First-principles data

## orthorhombic NdRh3Si2 (Imma, No. 74)
r2SCAN results
colour CIELAB (L*): 79
colour CIELAB (a*): -2
colour CIELAB (b*): 9
colour CIELAB (C*): 9

## CaLaCrSnO6 (Pc)
HSE06 results
calculated least direct gap: 3.93 eV
calculated band gap with spin-orbit coupling: 3.91 eV

## HfPtAl (P-62m)
r2SCAN results
mean Bader charge (Hf): 1.77 e
mean Bader charge (Pt): -3.51 e
mean Bader charge (Al): 1.74 e

## Ga$_2$SbTe$_4$ (P4/nnc)
HSE06 results
calculated band gap: 1.29 eV

## double perovskite Ca$_2$CrReO$_6$
r²SCAN+U results
sizes of spin moments (with spin-orbit coupling, Cr): 2.29 μB
sizes of spin moments (with spin-orbit coupling, Re): 0.82 μB
net spin moment (with spin-orbit coupling): 1.06 μB per formula unit

## SrPdAl$_3$ (Pnma)
r2SCAN results
interband ε2 (0.5 eV): 64
interband ε2 (0.75 eV): 52
interband ε2 (1 eV): 36
interband ε2 (1.25 eV): 24
interband ε2 (1.5 eV): 20
interband ε2 (2 eV): 18

## C$_{13}$H$_{13}$FN$_2$O$_3$ (P-1)
r²SCAN+rVV10 results
distance to the next valence band: 0.25 eV

## Ni$_2$Ga (P6$_3$/mmc)
r2SCAN results
resistivity times mean free path along worst axis: 25.3 ×10⁻¹⁶ Ω m²

## La2MgRh3Si4 (P-4m2)
r2SCAN results
states at the Fermi level per eV per atom of its element (La 5d): 0.66
states at the Fermi level per eV per atom of its element (La 4f): 0.084
states at the Fermi level per eV per atom of its element (Rh 4d): 0.62
states at the Fermi level per eV per atom of its element (Si 3p): 0.50

## Ca6Ga2Sb (Immm)
r2SCAN results
resistivity times mean free path along worst axis: 81.5 ×10⁻¹⁶ Ω m²
spin polarisation of current: 18 %

## ScWReO8 (P3m1)
r²SCAN+rVV10 results
nearest neighbours (Re–O): 1.70 Å
nearest neighbours (W–O): 1.73 Å
nearest neighbours (Sc–O): 2.00 Å

## Cs4(SH)2Se (I4/mmm)
r²SCAN+rVV10 results
volume: 33.4 Å³ per atom

## InIr4Te8 (F-43m)
r²SCAN+rVV10 results
volume: 27.9 Å³ per atom

## BaAl$_2$Se$_2$S$_2$ (Cccm)
r²SCAN+rVV10 results
formation energy: -1.62 eV per atom

## Sn$_6$As$_2$TeS$_3$ (C2/m)
r²SCAN+rVV10 results
interband ε2 (3 eV): 21
interband ε2 (5 eV): 5.6

## Y$_6$SiAs$_2$Te$_3$ (C2/m)
r²SCAN+rVV10 results
elastic constant (C11): 163 GPa
elastic constant (C12): 23.6 GPa
elastic constant (C13): 30.3 GPa
elastic constant (C22): 133 GPa
elastic constant (C23): 61.9 GPa
elastic constant (C33): 125 GPa